Calculated properties

DD-RSH-CAM run on 4H-carborundum, yttrium replacing silicon, 2a site, CN = 4 (C), d_avg = 1.88 Å (remark: this method missed its lab check on levels) finished: emission FWHM at 300 K for electron capture in charge state 0 = 0.47 eV
HSE06 on r2SCAN+rVV10 geometries run on polar orthorhombic (Pca21) ZrO2 with Sn on 6.25% of the cation sites, stress-free, one quasi-random Zr30Sn2O64 cell, uniform polarization reversal with the polar and spacer layers swapping roles (remark: another path to the same state is lower) finished: computed band-gap energy (at the transition state) = 5.78 eV
scalar-relativistic LDA run on two-atom system of uncharged N and As in free space, b = 0 trajectory on the lowest electronic state found, as a function of relative translational energy (remark: not checked against measurements) finished: r_min(E = 1 eV) = 1.239 Å, r_min(E = 3 eV) = 1.208 Å, r_min(E = 10 eV) = 1.128 Å, r_min(E = 30 eV) = 0.997 Å, r_min(E = 100 eV) = 0.793 Å, r_min(E = 300 eV) = 0.578 Å
one-shot HSE06 on r2SCAN+rVV10 orbitals and geometries run on slab model of the monoclinic HfO2 (011) surface (P21/c, free-standing, 8 cation layers), each face losing 3 O per 37 Å² and gaining 2 F for every O lost (remark: not checked against measurements; the k-mesh can miss a band edge) finished: electron affinity (EA) based on the bulk conduction band edge, averaged over the top and bottom surfaces = 4.73 eV
transition-state theory on optB88-vdW//r2SCAN+rVV10 run on SiOCH model surface of methylated a-SiO2 (2.8 Si-CH3/nm², 1.4 OH/nm²), reaction OH* + BuSH → SBu* + H2O (BuSH = butanethiol), lateral cell area 1.45 nm², under 10 Pa of gas (remark: r2SCAN+rVV10 missed its lab check on sticking probabilities; one patch of a glass that a learned potential made; the slab may have a lower form; with estimated vibrations) finished: E_a(from adsorbed state, 250 °C) in the Arrhenius rate law = 1.73 eV, log10 of the rate constant from the adsorbed state in s⁻¹ at 250 °C = -5.2, log10 of the rate constant of the reverse reaction in s⁻¹ at 250 °C = 3.8, log10 of the reactive sticking probability at 250 °C = -13.9
LAK on r2SCAN geometries run on amorphous In-Ga-O with In:Ga = 1:1, O atom (neighbours Ga at 1.81 Å (which has 4 O), Ga at 1.86 Å (4 O), In at 2.15 Å (6 O); 3.2 Å from the defect) at an O vacancy holding one H (charge +1; as H on metal; the missing O was bonded to 1 In and 2 Ga; nearest metals Ga at 1.7 Å, In at 2.2 Å, Ga at 2.8 Å, In at 3.4 Å and Ga at 3.6 Å) (remark: such values missed their lab check; a learned potential made the glass; includes a lasting rearrangement of the glass) finished: oxygen-17 quadrupolar coupling C_Q = 4.07 MHz, electric-field-gradient (EFG) asymmetry η = 0.41
r2SCAN+rVV10 run on polar Pca2₁ phase of Hf0.5Zr0.5O2 with 12.5 cat.% In and 12.5 cat.% Nb, no applied stress, Hf12Zr12In4Nb4O64 quasirandom supercell (one configuration), homogeneous reversal via polar-spacer layer interchange (remark: not checked against measurements; another path to the same state is lower) finished: polarization reversal barrier = 60.8 meV per formula unit
scalar-relativistic r2SCAN run on two-atom system of uncharged N and Cl in free space, lowest state found, E(AB) − E(A) − E(B) (remark: not checked against measurements) finished: V(r = 1.4 Å) = -2.249 eV